DFT (r2SCAN) gives ScNi4Ge2 in #136 a PDOS(E_F) of scandium 3d orbitals per eV per atom of Sc of 1.06, a PDOS(E_F) of nickel 3d orbitals per eV per atom of Ni of 0.93, a PDOS(E_F) of germanium 4s orbitals per eV per atom of Ge of 0.034 and a PDOS(E_F) of germanium 4p orbitals per eV per atom of Ge of 0.56.
DFT (r2SCAN) predicts that Ho5Ge3C in #193 has a PDOS(E_F) of holmium 5d orbitals per eV per atom of Ho of 0.68, a PDOS(E_F) of germanium 4s orbitals per eV per atom of Ge of 0.007, a PDOS(E_F) of germanium 4p orbitals per eV per atom of Ge of 0.66 and a PDOS(E_F) of carbon 2p orbitals per eV per atom of C of 0.76.
DFT (r2SCAN) predicts that Ca2MgCu3Ga4 in #115 has a PDOS(E_F) of calcium 3d orbitals per eV per atom of Ca of 0.40, a PDOS(E_F) of copper 3d orbitals per eV per atom of Cu of 0.11, a PDOS(E_F) of gallium 4s orbitals per eV per atom of Ga of 0.049 and a PDOS(E_F) of gallium 4p orbitals per eV per atom of Ga of 0.61.
DFT (r2SCAN) gives ZrPt5As in #123 a PDOS(E_F) of zirconium 4d orbitals per eV per atom of Zr of 0.19, a PDOS(E_F) of platinum 5d orbitals per eV per atom of Pt of 0.29, a PDOS(E_F) of arsenic 4s orbitals per eV per atom of As of 0.090 and a PDOS(E_F) of arsenic 4p orbitals per eV per atom of As of 0.33.
r2SCAN+rVV10 gives KGaSb in Pmmn a PDOS(E_F) of gallium 4s orbitals per eV per atom of Ga of 0.15, a PDOS(E_F) of gallium 4p orbitals per eV per atom of Ga of 0.19, a PDOS(E_F) of antimony 5s orbitals per eV per atom of Sb of 0.027 and a PDOS(E_F) of antimony 5p orbitals per eV per atom of Sb of 0.15.
DFT (r2SCAN) predicts that FeAu3 in #123 has a PDOS(E_F) of iron 3d orbitals per eV per atom of Fe of 0.93 and a PDOS(E_F) of gold 5d orbitals per eV per atom of Au of 0.10.
DFT (r2SCAN) gives Pd5Si in Cm a PDOS(E_F) of palladium 4d orbitals per eV per atom of Pd of 0.45 and a PDOS(E_F) of silicon 3p orbitals per eV per atom of Si of 0.27.
DFT (r2SCAN) gives Pb2InGeS5 in #36 a PDOS(E_F) of sulfur 3p orbitals per eV per atom of S of 0.066.
DFT (r2SCAN) predicts that Sr2Pd3Sn4 in #69 has a PDOS(E_F) of strontium 4d orbitals per eV per atom of Sr of 0.41, a PDOS(E_F) of palladium 4d orbitals per eV per atom of Pd of 0.25, a PDOS(E_F) of tin 5s orbitals per eV per atom of Sn of 0.056 and a PDOS(E_F) of tin 5p orbitals per eV per atom of Sn of 0.54.
DFT (r2SCAN) predicts that Ce6Mg23As in #225 has a PDOS(E_F) of cerium 5d orbitals per eV per atom of Ce of 1.34, a PDOS(E_F) of cerium 4f orbitals per eV per atom of Ce of 0.41, a PDOS(E_F) of arsenic 4s orbitals per eV per atom of As of 0.009 and a PDOS(E_F) of arsenic 4p orbitals per eV per atom of As of 0.056.
DFT (r2SCAN) gives NiCu2Au2 in #12 a PDOS(E_F) of nickel 3d orbitals per eV per atom of Ni of 1.01, a PDOS(E_F) of copper 3d orbitals per eV per atom of Cu of 0.11 and a PDOS(E_F) of gold 5d orbitals per eV per atom of Au of 0.11.
DFT (r2SCAN) gives Y11Rh4Ga9 in #65 a PDOS(E_F) of yttrium 4d orbitals per eV per atom of Y of 0.56, a PDOS(E_F) of rhodium 4d orbitals per eV per atom of Rh of 0.29, a PDOS(E_F) of gallium 4s orbitals per eV per atom of Ga of 0.024 and a PDOS(E_F) of gallium 4p orbitals per eV per atom of Ga of 0.34.